Calculated properties

Ba2GaMg4Si3 in P-4m2, No. 115; r²SCAN; density of electronic states at ε_F: 0.44 per eV per atom